Within PET-MAD-S 1.6 (machine-learned potential), Y4AlCl5 in C2/m is found to have a lowest q = 0 optical phonon frequency ν_opt (minus sign if imaginary) of 49.10 cm^-1.

TiTaWAl in P4mm was studied in PET-OMAD-S (machine-learned potential), where its lowest q = 0 optical phonon frequency ν_opt (minus sign if imaginary) equals 139.6 cm^-1.

Within Stillinger-Weber (force field), Cd2HgSSe2 in P3m1 is found to have a lowest q = 0 optical phonon frequency ν_opt (minus sign if imaginary) of 51.83 cm^-1.

Within MACE-MPA-0 (machine-learned potential), Mg2Sc6N in Fm-3m is found to have a lowest q = 0 optical phonon frequency ν_opt (minus sign if imaginary) of 45.27 cm^-1.

Within DFT-PBEsol, Sc4RuZnGa2 in R-3m is found to have a lowest q = 0 optical phonon frequency ν_opt (minus sign if imaginary) of 96.85 cm^-1.

Within PET-OMAD-S (machine-learned potential), ZrAgAl in P-62m is found to have a lowest q = 0 optical phonon frequency ν_opt (minus sign if imaginary) of 101.1 cm^-1.

Within MACE-MPA-0 (machine-learned potential), Nb4Mn5Al in P4/mmm is found to have a lowest q = 0 optical phonon frequency ν_opt (minus sign if imaginary) of 63.92 cm^-1.

Rh2Zn in I4/mmm was studied in DFT-PBEsol, where its lowest q = 0 optical phonon frequency ν_opt (minus sign if imaginary) equals 152.4 cm^-1.

Ru2Rh2Co3 in R3m was studied in PET-OMat-S (machine-learned potential), where its lowest q = 0 optical phonon frequency ν_opt (minus sign if imaginary) equals 59.03 cm^-1.

MgCdZn3Te5 in Imm2 was studied in PET-MAD-S 1.6 (machine-learned potential), where its lowest q = 0 optical phonon frequency ν_opt (minus sign if imaginary) equals 34.13 cm^-1.

V5Al in Cmmm was studied in DFT-PBEsol, where its lowest q = 0 optical phonon frequency ν_opt (minus sign if imaginary) equals 146.2 cm^-1.

TaNbN2 in P-6m2 was studied in DFT-PBEsol, where its lowest q = 0 optical phonon frequency ν_opt (minus sign if imaginary) equals 183.9 cm^-1.

Mg2Y6C in C2/m was studied in PET-MAD-S 1.6 (machine-learned potential) (remark: doubtful), where its lowest q = 0 optical phonon frequency ν_opt (minus sign if imaginary) equals 47.99 cm^-1.

Within DFT-PBEsol, Mo6Cr7 in R-3m is found to have a lowest q = 0 optical phonon frequency ν_opt (minus sign if imaginary) of 94.08 cm^-1.

Within DFT-PBEsol, Cs2BaSn2S4 in C2/m is found to have a lowest q = 0 optical phonon frequency ν_opt (minus sign if imaginary) of 24.17 cm^-1.

Pt3Ni7 in Pmm2 was studied in PET-OMat-S (machine-learned potential), where its lowest q = 0 optical phonon frequency ν_opt (minus sign if imaginary) equals 51.43 cm^-1.